r2SCAN+rVV10 run on acetic acid adsorbed on amorphous SiO2 with 2.1 OSiMe3 and 2.1 OH per nm², coverage 0.69 per nm², reacted: C3H7O2 (with CH3 from the surface, on Si) (remark: not checked against measurements; one small patch, and a learned potential made the glass; the surface is metastable, as it has a lower form; other products may be lower) finished: reactive adsorption energy from the gas (negative if exothermic) = -1.24 eV
RPBE-D3//r2SCAN+rVV10 run on butanal adsorbed on Si(100)-(2×1), with one H on each dimer atom, coverage 0.85 per nm², reacted: C4H9O (with H from the surface, on Si) (remark: not checked against measurements; other products may be lower) finished: reactive adsorption energy from the gas (negative if exothermic) = -1.56 eV